DFT results

crystal, system, functional, remark, result
(CH3)3CNH* → CH3C(CH3)NH* + CH3* on N/Ti-terminated TiN(100), -, harmonic transition-state theory on rev-vdW-DF2, this method missed its lab check on barriers, "log10 of the rate constant of the forward reaction in s⁻¹ at 200 °C -2.8; log10 of the rate constant of the forward reaction in s⁻¹ at 300 °C 0.0; log10 of the rate constant of the forward reaction in s⁻¹ at 400 °C 2.0; log10 of the site-normalized backward rate constant in s⁻¹ at unit coverages, 300 °C 3.5"
surface reaction OH(ads) → H(ads) + O(ads) on Ru(0001), -, harmonic transition-state theory on r2SCAN+rVV10//rev-vdW-DF2, the same calculation in rev-vdW-DF2 missed its lab check on barriers, "log10 of the rate constant of the forward reaction in s⁻¹ at 200 °C 4.0; log10 of the rate constant of the forward reaction in s⁻¹ at 300 °C 5.6; log10 of the rate constant of the forward reaction in s⁻¹ at 400 °C 6.7; log10 of the site-normalized backward rate constant in s⁻¹ at unit coverages, 300 °C -1.8"
reaction CO* → C* + O* on Si-terminated CoSi2(111) precovered with 16.1 Si per nm², 1.12 nm² surface supercell, harmonic transition-state theory on optB88-vdW//rev-vdW-DF2, the same calculation in rev-vdW-DF2 missed its lab check on clean surfaces' barriers, log10 of the rate constant of the forward reaction in s⁻¹ at 200 °C -5.3; log10 of the rate constant of the forward reaction in s⁻¹ at 300 °C -2.4; log10 of the rate constant of the forward reaction in s⁻¹ at 400 °C -0.3; log10 of the reaction probability per gas-surface collision at 300 °C -16.4
reaction Ru(acac)* + H* → Ru* + Hacac* on Ru/Si-terminated CsCl-type RuSi(110), "Hacac: acetylacetone (enol), acac: acetylacetonate", harmonic transition-state theory on rev-vdW-DF2, "this method missed its lab check on barriers; only an estimate, as no saddle converged", "log10 k_fwd (s⁻¹ per site, unit coverages) at 200 °C -3.9; log10 k_fwd (s⁻¹ per site, unit coverages) at 300 °C -1.0; log10 k_fwd (s⁻¹ per site, unit coverages) at 400 °C 1.0; log10 of the site-normalized backward rate constant in s⁻¹ at unit coverages, 300 °C 9.1"
dissociation of adsorbed SiFI2 into adsorbed SiFI and adsorbed I on the Si-terminated (021) surface of C49-TiSi2 (indexed with a < c < b), -, harmonic transition-state theory on r2SCAN+rVV10//rev-vdW-DF2, "the same calculation in rev-vdW-DF2 missed its lab check on barriers; no saddle, as the path falls straight to the products", "log10 of the rate constant of the forward reaction in s⁻¹ at 200 °C 10.2; log10 of the rate constant of the forward reaction in s⁻¹ at 300 °C 10.6; log10 of the rate constant of the forward reaction in s⁻¹ at 400 °C 10.8; log10 of the site-normalized backward rate constant in s⁻¹ at unit coverages, 300 °C 2.0"
breakdown of BHOH already adsorbed on molybdenum (110) into BH* and OH*, -, harmonic transition-state theory on rev-vdW-DF2, this method missed its lab check on barriers, "log10 of the rate constant of the forward reaction in s⁻¹ at 200 °C 2.7; log10 of the rate constant of the forward reaction in s⁻¹ at 300 °C 4.4; log10 of the rate constant of the forward reaction in s⁻¹ at 400 °C 5.7; log10 of the site-normalized backward rate constant in s⁻¹ at unit coverages, 300 °C 3.8"
breakdown of RhH(CO)2 already adsorbed on rhodium (111) into RhH(CO)* and CO*, -, harmonic transition-state theory on rev-vdW-DF2, this method missed its lab check on barriers, "log10 of the rate constant of the forward reaction in s⁻¹ at 200 °C 10.3; log10 of the rate constant of the forward reaction in s⁻¹ at 300 °C 10.8; log10 of the rate constant of the forward reaction in s⁻¹ at 400 °C 11.2; log10 of the site-normalized backward rate constant in s⁻¹ at unit coverages, 300 °C 10.8"
reaction Ir(acac)(CO)2* → Ir(CH3C(O)CC(CH3)O)(CO)2* + H* on Ir(111) precovered with 5.0 O per nm², "1.61 nm² cell, acac: acetylacetonate", harmonic transition-state theory on RPBE//rev-vdW-DF2, -, "log10 of the rate constant of the forward reaction in s⁻¹ at 200 °C -6.1; log10 of the rate constant of the forward reaction in s⁻¹ at 300 °C -2.9; log10 of the rate constant of the forward reaction in s⁻¹ at 400 °C -0.6; log10 of the site-normalized backward rate constant in s⁻¹ at unit coverages, 300 °C -2.3; log10 γ (reaction probability per gas-phase collision with the surface, no blocking by the layer, 300 °C) -19.3"
elementary step CH2CCHC* → CH2CCC* + H* at the Ni/Si-terminated (111) surface of NiSi, -, harmonic transition-state theory on optB88-vdW//rev-vdW-DF2, the same calculation in rev-vdW-DF2 missed its lab check on barriers, "log10 of the rate constant of the forward reaction in s⁻¹ at 200 °C -2.1; log10 of the rate constant of the forward reaction in s⁻¹ at 300 °C 0.7; log10 of the rate constant of the forward reaction in s⁻¹ at 400 °C 2.6; log10 of the site-normalized backward rate constant in s⁻¹ at unit coverages, 300 °C -1.9"